Computed values

decomposition of surface-bound CHCHCHCC to surface-bound CCHCHCC and hydrogen adatom on Ir(100); harmonic transition-state theory on rev-vdW-DF2 (remark: this method missed its lab check on barriers); 200 °C forward rate constant, log10(k/s⁻¹) 3.4; 300 °C forward rate constant, log10(k/s⁻¹) 5.3; 400 °C forward rate constant, log10(k/s⁻¹) 6.7; log10 kb (s⁻¹ per site, unit coverages) at 300 °C 5.9
wurtzite zinc monoxide (P6₃mc), In_Zn-V_Zn, ground-state structure at each charge state q; HSE06 (remark: not checked against measurements); ε(+1/0) − E_VBM at ΔV/V = -1.5% (hydrostatic) 0.436 eV; ε(+1/0) − E_VBM at ΔV/V = +1.5% (hydrostatic) 0.528 eV; CTL (+1/0) referenced to the valence band edge, -2% in-plane biaxial strain on (001) 0.422 eV; CTL (+1/0) referenced to the valence band edge, +2% in-plane biaxial strain on (001) 0.547 eV; Fermi level above EV at which the stable charge state changes between +1 and 0, for the lowest-energy defect orientation at -1% strain under uniaxial stress along [100] 0.455 eV; Fermi level above EV at which the stable charge state changes between +1 and 0, for the lowest-energy defect orientation at +1% strain under uniaxial stress along [100] 0.475 eV
zinc-blende GaAs (F-43m), interstitial C, net spin 1 μB at charge +1 and 2 μB at charge 0, in a metastable form at charge +1; HSE06 (remark: the spin is unsure; such values missed their lab check); Franck–Condon shift dFC in charge state +1, from the geometry of charge state 0 0.14 eV; Huang–Rhys factor S for relaxation in charge state +1 from the geometry of charge state 0 6.7; ħΩ (charge +1, +1/0 configuration coordinate) 20 meV; Franck–Condon shift dFC in charge state 0, from the geometry of charge state +1 0.16 eV; Huang–Rhys factor S for relaxation in charge state 0 from the geometry of charge state +1 7.1; ħΩ (charge 0, +1/0 configuration coordinate) 21 meV
rutile germanium oxide, Rh_Ge, ground-state structure at each charge state q; HSE06 (remark: the supercell may bias an open shell's anisotropy; not checked against measurements); P_min (q = 0), lowest principal value of the elastic dipole tensor Pij (P > 0 for expansion) 3.4 eV; middle principal value of the elastic dipole tensor Pij at q = 0 (positive = expands the crystal) 4.0 eV; maximum eigenvalue of the elastic dipole tensor Pij for q = 0 (positive = expansive) 10.4 eV
fluorinated m-HfO₂(001) with 7.6 bridging F/nm², N atom (bonded to 2 C and Hf) of intact adsorbed HfCp(NMe2)3, coverage 0.95 × 10¹⁴ cm⁻²; HSE06 ΔSCF on r²SCAN+rVV10 geometries (remark: not checked against measurements; one of several forms of this termination; the surface is metastable, as it has a lower form); N 1s core-level shift (CLS) vs. N bonded to 2 C and Hf in gas-phase CpHf(NMe2)3, averaged over 3 such atoms 0.58 eV
bare GaN (101̄0) substrate, C atom (bonded to O and W, and to N of the surface) of intact adsorbed W(CO)6, coverage 1.01 × 10¹⁴ cm⁻²; r²SCAN ΔSCF on r²SCAN+rVV10 geometries (remark: its lab check passed, but had no case like this; at best metastable, as a reacted form is lower; less sure, as electrons probably drifted into a level that the hole pulls down); C 1s core ionization energy (relative to the vacuum level of the surface with no adsorbate, calibrated using one experimental peak) 291.80 eV
alpha-quartz silicon(IV) oxide, Ge_Si-Mg_Si, charge -1, spin 1/2, about C1 symmetry, nucleus: O with 2 Si at 1.61 to 1.63 Å, 5.01 Å from the atom with the most spin; PBEsol on HSE06 geometries (remark: HSE06, which gave the structure, may spread the hole too far); isotropic ¹⁷O hyperfine constant A_iso -0.10 MHz; anisotropic part b of the ¹⁷O hyperfine interaction (A∥ = a_iso + 2b) -6.64 MHz; ¹⁷O quadrupolar coupling constant CQ -4.97 MHz; spin density integrated over the atom's Voronoi cell 0.039 electrons
the gas-phase abstraction Cu(iPr-amd) + Cl → Cu(CH3CH(CH3)NC(CH2)NCH(CH3)CH3) + HCl, iPr-amd: N,N'-diisopropylacetamidinate; ωB97X-D3(BJ); Hirshfeld partial charge on the Cu atom of the first product 0.37 e; new Cl–H bond length in the second product 1.28 angstrom; Mayer bond order between the newly bonded Cl and H atoms in the second product 0.99; q(Cl) (Hirshfeld, second product) -0.13 e
amorphous phase of In-Ga-Zn-O with 2:3:1 cation stoichiometry, O atom (bonded to 2 In and 1 Ga; 2.64 Å from the defect) at interstitial H (charge -1; as H on metal; nearest metals In at 2.0 Å, In at 2.0 Å, Ga at 2.6 Å, Zn at 3.2 Å and In at 3.3 Å); r2SCAN (remark: not checked against measurements; a learned potential made the glass; usually not the lowest form at this charge; without the cell's charged background, about 0.2 eV higher per unit of positive charge; with the core hole its sign may differ); ΔEB(O 1s, initial state) with respect to the pristine-film O average -0.23 eV; initial-state O 1s core-level binding energy shift relative to the same atom in the defect-free structure -0.05 eV
gaseous Ru(allyl), name: (allyl)ruthenium; binary-encounter-Bethe (BEB) theory on Hartree-Fock orbitals with an ωB97M-V threshold (remark: not checked against measurements); 8 eV total electron ionisation (EI) cross-section 0.145 Å²
In₂O₃ in the amorphous phase, metal atom (of those within 4 Å) whose 1s level changes most at an O vacancy (charge +2); LAK ΔSCF on r²SCAN geometries (remark: not checked against measurements; a learned potential made the glass; some sites aren't minima in HSE06; some sites include a lasting rearrangement of the glass); site-to-site variation (1σ) in the In 3d core-level shift across the 29 sites where the atom in question is In 0.25 eV
amorphous In-Zn oxide (In:Zn = 2:1), Zn atom (neighbours O at 1.96, 1.96 and 2.00 Å; H at 1.71 Å; nearest metal Zn at 3.05 Å; 1.71 Å from the defect) at an O vacancy holding two H (charge 0; as two H on metals; the missing O was bonded to 2 In and 2 Zn; nearest metals Zn at 2.1 Å, In at 2.3 Å, In at 2.5 Å, In at 3.0 Å and Zn at 3.3 Å); HSE06 on r²SCAN geometries (remark: such values missed their lab check; a learned potential made the glass; includes a lasting rearrangement of the glass); ⁶⁷Zn quadrupole coupling C_Q (eQV_zz/h) -16.6 MHz; asymmetry ηQ of the quadrupole coupling tensor 0.74